First-principles data

| formula | space group | case | method | remark | substitution energy [eV] |
|---|---|---|---|---|---|
| Al5ZnS8 | F-43m | Se_{S} (next to 3 Al and 1 Zn), 1 in 32 | r2SCAN+SOC | - | 0.62 |
| As8Se3 | R-3m | S_{Se} (6-fold site), 1 in 12 | PET-OMAD-S (machine-learned potential) | doubtful: it includes the strain energy of another functional's geometry | 0.04 |
| Mg8SiGe3 | Pm-3m | Bi substituting for Ge, 1 in 6 | WC | doubtful: it includes the strain energy of another functional's geometry | 0.49 |
| W3MoGe2Si6 | C2/m | Ga substituting for Si (next to 3 Mo, 5 Si and 2 W), 1 in 18 | HSE | doubtful: it includes the strain energy of another functional's geometry | 0.52 |